Simulation summary

| Compound | Symmetry | Case | Method | Remark | Atomic volume [A^3/atom] |
|---|---|---|---|---|---|
| AlCoNbRu | Pmmm | - | HSEsol | - | 14 |
| Ge2MnO5 | P-1 | - | r2SCAN | not the ground state | 11 |
| NbSn2S6 | R-3 | - | rVV10 | - | 23 |
| As4N3O6Rb | P6/mmm | - | r²SCAN+D3(BJ) | - | 16 |
| Ge2Ta2W | P4/mbm | - | HSE06 | - | 16 |
| F6NO2P | C2/m | (001) biaxial strain, ε = +2% | MACE-MPA-0+D3(BJ) (machine-learned potential) | - | 13 |
| Al4Co5RuTiW | Pmmm | - | MACE-MPA-0 (machine-learned potential) | - | 13 |
| CoIr3 | I4/mmm | [001] axis strained uniaxially by -2% | r2SCAN | doubtful | 13 |